Q: What does r2SCAN on r2SCAN+rVV10 geometries give for an F atom (bonded to 3 Ru of the surface) of reacted SF4 (split into F3S (on Ru) and F (on Ru)) on (2×2)-O/Ru(0001) (0.25 ML, hcp hollow) (at a coverage of 0.99/nm²) (remark: other products may be lower)?
A: The ground-state Bader charge of F is -0.64 e, the final-state Bader charge of F, including the core-hole charge is -0.04 e and the Bader electrons gained by the adsorbate upon core-hole creation (overestimates the charge transfer) is 0.48.

Q: What does r2SCAN on r2SCAN+rVV10 geometries give for an F atom (in F5W; bonded to W, and to Mo of the surface; one of 4 alike) of the adsorbed product of the step WF6 → WF5* + F* on clean Mo(110) surface (at a coverage of 0.89/nm²) (remark: the product may have lower forms)?
A: The ground-state Bader charge of F is -0.69 e, the final-state Bader charge of F, including the core-hole charge is -0.04 e and the Bader electrons gained by the adsorbate upon core-hole creation (overestimates the charge transfer) is 0.68.

Task: estimate the r2SCAN on r2SCAN+rVV10 geometries result for an F atom (bonded to Al and 2 Ru of the surface) of reacted SF4 (split into FS (on Ru), F (on Al) and 2 × F (on Al and Ru)) on bare (110) face of RuAl (at a coverage of 1.00/nm²) (remark: other products may be lower).
Answer: ground-state Bader charge of F -0.80 e, final-state Bader charge of F, including the core-hole charge -0.09 e and Bader electrons gained by the adsorbate upon core-hole creation (overestimates the charge transfer) 0.38

Q: What does r2SCAN on r2SCAN+rVV10 geometries give for an F atom (bonded to W; one of 6 alike) of intact adsorbed WF6 on β-Si3N4(0001) with 6.0 NH2 and 6.0 NH per nm² (coverage 0.67 per nm²)?
A: The ground-state Bader charge of F is -0.63 e and the initial-state ΔBE(F 1s) range across like atoms (max − min) is 0.25 eV.

Task: estimate the r2SCAN on r2SCAN+rVV10 geometries result for an F atom (bonded to N; one of 3 alike) of intact adsorbed NF3 on bare NiSi(010), in the setting Pnma, whose b is the shortest axis (coverage 0.89 per nm²) (remark: the thin slab distorts; the surface is metastable, as it has a lower form; at best metastable, as a reacted form is lower).
Answer: ground-state Bader charge of F -0.29 e, final-state Bader charge of F, including the core-hole charge 0.13 e, Bader electrons gained by the adsorbate upon core-hole creation (overestimates the charge transfer) 0.80 and initial-state ΔBE(F 1s) range across like atoms (max − min) 0.08 eV

Task: estimate the r2SCAN on r2SCAN+rVV10 geometries result for an F atom (in F3Si; bonded to Si, and to Al of the surface) of reacted SiF4 (split into F3Si (on Al, F and O) and F (on Al)) on amorphous Al2O3 with 7.2 F per nm² (coverage 0.90 per nm²) (remark: one small patch, and a learned potential made the glass; the surface is metastable, as it has a lower form; other products may be lower).
Answer: ground-state Bader charge of F -0.86 e, final-state Bader charge of F, including the core-hole charge -0.05 e and Bader electrons gained by the adsorbate upon core-hole creation (overestimates the charge transfer) 0.13

Q: What does r2SCAN on r2SCAN+rVV10 geometries give for a surface F atom (bonded to Ga; level with the surface's top heavy atom; one of 3 alike) of GaN(0001), with three F for every four top Ga atoms (remark: the slab has an unscreened polarization field)?
A: The ground-state Bader charge of F is -0.74 e and the final-state Bader charge of F, including the core-hole charge is 0.03 e.

Task: estimate the r2SCAN on r2SCAN+rVV10 geometries result for an F atom (bonded to Mo, and to Si of the surface) of intact adsorbed MoF6 on bare C54-TiSi2(001) (coverage 0.64 per nm²) (remark: the thin slab distorts; the surface is metastable, as it has a lower form; partly dissociated, with a bond stretched by over 18%; at best metastable, as a reacted form is lower; a bond of the surface opens).
Answer: ground-state Bader charge of F -0.82 e, final-state Bader charge of F, including the core-hole charge -0.09 e and Bader electrons gained by the adsorbate upon core-hole creation (overestimates the charge transfer) 0.44

Task: estimate the r2SCAN on r2SCAN+rVV10 geometries result for an F atom (bonded to C, and to Hf of the surface) of intact adsorbed hexafluoroacetylacetone (enol) on a-HfO₂ (6.7 OH/nm²) (at a coverage of 0.84/nm²) (remark: one small patch, and a learned potential made the glass; at best metastable, as a reacted form is lower; a bond of the surface opens).
Answer: ground-state Bader charge of F -0.67 e, final-state Bader charge of F, including the core-hole charge 0.04 e and Bader electrons gained by the adsorbate upon core-hole creation (overestimates the charge transfer) 0.14

Q: What does r2SCAN on r2SCAN+rVV10 geometries give for an F atom (in C5HF6O2; bonded to C; one of 6 alike) of reacted hexafluoroacetylacetone (enol) (split into C5HF6O2 (on Ga) and H (on O)) on a-InGaZnO₄ (6.9 OH/nm²) (at a coverage of 0.86/nm²) (remark: one small patch, and a learned potential made the glass; the surface is metastable, as it has a lower form; other products may be lower)?
A: The ground-state Bader charge of F is -0.67 e, the final-state Bader charge of F, including the core-hole charge is 0.07 e, the Bader electrons gained by the adsorbate upon core-hole creation (overestimates the charge transfer) is 0.10 and the initial-state ΔBE(F 1s) range across like atoms (max − min) is 0.47 eV.

Task: estimate the RPBE result for the F–vacancy complex in cubic Ni in Fm-3m (ferromagnetic phase, 9 Ni in the first coordination shell of F).
Answer: Bader charge on F -0.70 e, volume of the F atom's Bader basin 9.5 Å^3, local magnetic moment on F 0.05 Bohr magnetons and Δμ_tot relative to the defect-free crystal -0.1 Bohr magnetons

Task: estimate the r2SCAN on r2SCAN+rVV10 geometries result for an F atom (bonded to Ta of the surface; one of 2 alike) of reacted XeF2 (split into Xe (on Ta) and 2 × F (on Ta)) on structurally distorted (100)-oriented cubic TaN with a bare surface (at a coverage of 0.65/nm²) (remark: the thin slab distorts; the surface is metastable, as it has a lower form; other products may be lower).
Answer: ground-state Bader charge of F -0.71 e, final-state Bader charge of F, including the core-hole charge -0.01 e and Bader electrons gained by the adsorbate upon core-hole creation (overestimates the charge transfer) 0.33

Task: estimate the DFT-r2SCAN result for Fᵢ diffusion in cubic W in Pm-3n (at the top of the highest barrier on the 3D diffusion pathway, 5 W neighboring F).
Answer: Bader charge on F -0.83 e and volume of the F atom's Bader basin 7.3 Å^3

Q: What does r2SCAN on r2SCAN+rVV10 geometries give for an F atom (bonded to Mo, and to Al of the surface; F-Mo 2.21 Å, F-surface Al 1.78 Å; one of 2 alike) of intact adsorbed MoF6 on bare NiAl(110) (coverage 1.08 per nm²) (remark: partly dissociated, with a bond stretched by over 18%)?
A: The ground-state Bader charge of F is -0.83 e, the final-state Bader charge of F, including the core-hole charge is -0.10 e and the Bader electrons gained by the adsorbate upon core-hole creation (overestimates the charge transfer) is 0.52.

Task: estimate the DFT-r2SCAN result for the F-F pair (Fᵢ–F(C)) in 4H-SiC (4H polytype, charge 0, on the C site with 4 Si at 1.89 Å, atom: F with 2 Si at 1.76 to 1.82 Å and 1 F at 2.04 Å, part of the defect).
Answer: ground-state Bader charge of F -0.97 e

Q: What does DFT-r2SCAN give for an additional F atom in a-Ti₄₂Si₈N₅₀ (2.10, 2.17, 2.17 and 2.46 Å from four nearby titanium atoms, at one cell's lowest-energy site) (remark: a most stable site has a host atom moved to another place, and a lower one may have been missed; a learned potential made the glass)?
A: The F Bader charge is -0.82 e, the approximate partial molar volume of fluorine (per atom) is -1.7 Å^3 and the largest displacement magnitude among host atoms (on N) is 2.09 Å.

Q: What does r2SCAN on r2SCAN+rVV10 geometries give for an F atom (in FN; bonded to N) of reacted NF3 (split into FN (on Ir) and 2 × F (on Ir)) on bare Ir(111) (coverage 0.98 per nm²) (remark: other products may be lower)?
A: The ground-state Bader charge of F is -0.32 e, the final-state Bader charge of F, including the core-hole charge is 0.12 e and the Bader electrons gained by the adsorbate upon core-hole creation (overestimates the charge transfer) is 0.78.

Q: What does r2SCAN on r2SCAN+rVV10 geometries give for an F atom (bonded to Si of the surface; F-surface Si 1.65 Å) of reacted ClF3 (split into Cl (on Si) and 3 × F (on Si)) on Si₀.₅Ge₀.₅(100)-(2×1) with the dangling bond of every dimer atom saturated by one H (at a coverage of 0.82/nm²) (remark: one random arrangement of the alloy; other products may be lower)?
A: The ground-state Bader charge of F is -0.90 e, the final-state Bader charge of F, including the core-hole charge is -0.12 e and the Bader electrons gained by the adsorbate upon core-hole creation (overestimates the charge transfer) is 0.17.

Q: What does DFT-r2SCAN give for substitutional F solute on the Se site at a coherent (111) twin boundary in cubic zinc selenide (ZnSe) in F-43m (rotation-type twin, total supercell charge +1)?
A: The Bader charge of F at the site nearest the fault plane is -0.80 e, the shortest interatomic distance from F at the site adjacent to the fault plane (closest site) is 2.013 Å, the net atomic charge of F from Bader analysis, far from the fault is -0.80 e and the shortest bond length of F in the bulk-like region away from the fault is 2.016 Å.

Q: What does DFT-r2SCAN give for a F-site vacancy (VF) in cubic calcium fluoride (CaF₂) in Fm-3m (charge -1, atom: F with 4 Ca at 2.30 to 2.39 Å, 2.8 Å from the defect) (remark: leaves out electrons in basins with no nucleus)?
A: The ground-state Bader charge of F is -0.87 e and the F Bader charge variation ΔQ with respect to the perfect lattice is -0.02 e.

Q: What does r2SCAN on r2SCAN+rVV10 geometries give for an F atom (bonded to Mo; one of 6 alike) of gaseous molybdenum hexafluoride (MoF6) (isolated molecule)?
A: The ground-state Bader charge of F is -0.54 e and the final-state Bader charge of F, including the core-hole charge is 0.07 e.

Task: estimate the r2SCAN on r2SCAN+rVV10 geometries result for an F atom (in ClF, which has no bond to the surface; bonded to Cl) of reacted ClF3 (split into ClF (with no bond to the surface), CH3F (with CH3 from the slab, with no bond to the surface) and F (on Si)) on (101) surface of α-cristobalite SiO₂ with Si-CH₃ groups at a coverage of 4.9 nm⁻² (at a coverage of 0.61/nm²) (remark: other products may be lower).
Answer: ground-state Bader charge of F -0.42 e

Q: What does r2SCAN on r2SCAN+rVV10 geometries give for an F atom (bonded to Al of the surface; F-surface Al 1.66 Å) of reacted NF3 (split into N (on N) and 3 × F (on Al)) on bare (10-10) face of AlN (at a coverage of 1.08/nm²) (remark: other products may be lower)?
A: The ground-state Bader charge of F is -0.87 e, the final-state Bader charge of F, including the core-hole charge is -0.01 e and the Bader electrons gained by the adsorbate upon core-hole creation (overestimates the charge transfer) is 0.12.

Task: estimate the r2SCAN on r2SCAN+rVV10 geometries result for an F atom (bonded to Ta; F-Ta 1.88 Å; one of 3 alike) of intact adsorbed TaF5 on clean Si(100)-p(2×2) with buckled dimers (at a coverage of 0.85/nm²) (remark: partly dissociated, with a bond stretched by over 18%; less sure, as electrons probably drifted into a level that the hole pulls down).
Answer: final-state Bader charge of F, including the core-hole charge 0.03 e and Bader electrons gained by the adsorbate upon core-hole creation (overestimates the charge transfer) 0.32

Task: estimate the r2SCAN on r2SCAN+rVV10 geometries result for an F atom (bonded to Zr of the surface; F-surface Zr 2.20 Å) of reacted NF3 (split into NO (with O from the slab, with no bond to the surface) and 3 × F (on Zr)) on ZrO₂(-111) (monoclinic, hydroxylated, bridging OH at 4.5 nm⁻²) (at a coverage of 0.75/nm²) (remark: other products may be lower; less sure, as electrons probably drifted into a level that the hole pulls down).
Answer: final-state Bader charge of F, including the core-hole charge 0.00 e and Bader electrons gained by the adsorbate upon core-hole creation (overestimates the charge transfer) 0.39

Task: estimate the DFT-r2SCAN result for F on O's site next to a vacancy of O in HfSiO4 in I41/amd (charge +1, atom: F with 1 Si at 1.79 Å and 2 Hf at 2.25 to 2.46 Å, part of the defect).
Answer: ground-state Bader charge of F -0.86 e

Task: estimate the r2SCAN on r2SCAN+rVV10 geometries result for an F atom (bonded to 3 Rh of the surface; one of 2 alike) of reacted NF3 (split into N (on Rh) and 3 × F (on Rh)) on bare Rh(111) (coverage 1.01 per nm²) (remark: other products may be lower).
Answer: ground-state Bader charge of F -0.62 e, final-state Bader charge of F, including the core-hole charge -0.04 e, Bader electrons gained by the adsorbate upon core-hole creation (overestimates the charge transfer) 0.47 and initial-state ΔBE(F 1s) range across like atoms (max − min) 0.11 eV

Task: estimate the DFT-r2SCAN result for an additional F atom in a-Ti₃₇Al₂₇C₃₆ (1.80, 1.81 and 2.67 Å from nearby aluminum atoms, at the highest TS of one cell's lowest-barrier percolating path) (remark: a learned potential made the glass).
Answer: F Bader charge -1.04 e, approximate partial molar volume of fluorine (per atom) 11.3 Å^3 and largest displacement magnitude among host atoms (on Al) 0.44 Å

Q: What does DFT-r2SCAN give for an additional F atom in a-Ta₄N₅ (in one simulation cell, at the energetically most favorable site, 2.09, 2.25 and 2.40 Å from neighboring Ta atoms) (remark: a most stable site has a host atom moved to another place, and a lower one may have been missed; a learned potential made the glass)?
A: The F Bader charge is -0.78 e, the approximate partial molar volume of fluorine (per atom) is 8.5 Å^3 and the largest displacement magnitude among host atoms (on N) is 2.12 Å.

Task: estimate the r2SCAN on r2SCAN+rVV10 geometries result for an F atom (bonded to Ge; one of 4 alike) of gaseous germanium tetrafluoride (GeF4) (single molecule in vacuum).
Answer: ground-state Bader charge of F -0.67 e and final-state Bader charge of F, including the core-hole charge 0.07 e

Q: What does DFT-r2SCAN give for an extra F atom in amorphous Ti35Si22N43 (in one cell, at the most stable site, with nearby atoms Ti 2.01, Ti 2.02, Si 2.32 Å away) (remark: a learned potential made the glass)?
A: The F Bader charge is -0.77 e, the approximate partial molar volume of fluorine (per atom) is 2.4 Å^3, the change in the cell's magnetic moment on adding F is -0.25 μB and the largest displacement magnitude among host atoms (on Ti) is 1.10 Å.